Computed values

crystal	case	functional	remark	harmonic vibrational frequency [1/cm]
low-cristobalite SiO₂(101) (single-silanol coverage: 4.9 nm⁻²)	band of the rock of CH2 bonded to C and N (mixed with the C-C stretch of CH2 bonded to C and N; the 3rd highest in wavenumber of 4 such; one mode per cell) at the reacting site after the step O-H* + SiMe3(NC4H8) → O-SiMe2(NC4H8)* + CH4, cell area 1.6 nm²	r2SCAN+rVV10	such values missed their lab check in r2SCAN+rVV10; the product may have lower forms	956